* zinc-blende ZnTe, neutral point defect Zn_i, 32-atom supercell, Te-rich conditions: LDA (remark: doubtful: it includes the strain energy of another functional's geometry) defect formation enthalpy ΔHf 2.34 eV
* tetragonal Ca4PBiO [I4mm], neutral point defect Va_O, 35-atom host supercell, chemical potentials taken from the elemental phases: PBE defect formation enthalpy ΔHf 6.31 eV
* GeSiO4 [P21], neutral O vacancy (site 2 of 4), 24-atom cell, from the pure elements: SevenNet-0 (machine-learned potential) defect formation enthalpy ΔHf 3.45 eV
* In5Ga3N8 [P-4], neutral Ga-on-In antisite (site 1 of 4), 32-atom cell, from the pure elements: PBE defect formation enthalpy ΔHf -1.05 eV
* HfAl [P4/mmm], neutral Al vacancy, 32-atom cell, Al-rich: MACE-MPA-0 (machine-learned potential) defect formation enthalpy ΔHf 2.54 eV
* tetragonal lithium aluminate [P41212], neutral point defect Va_O, 32-atom host supercell, chemical potentials taken from the elemental phases: MACE-MPA-0 (machine-learned potential) defect formation enthalpy ΔHf 6.75 eV
* tetragonal Co2CaAs2 [I4/mmm], neutral point defect Va_Ca, 25-atom host supercell, chemical potentials taken from the elemental phases: PBE defect formation enthalpy ΔHf 2.65 eV
* triclinic BiSbTe3 [P-1], neutral point defect Bi_Sb, 30-atom host supercell, chemical potentials taken from the elemental phases: PBE+D3(BJ) defect formation enthalpy ΔHf -0.27 eV